VFeNiAl (#216); r²SCAN; site moments (V) 0.29 μB; site moments (Fe) 1.12 μB; site moments (Ni) 0.70 μB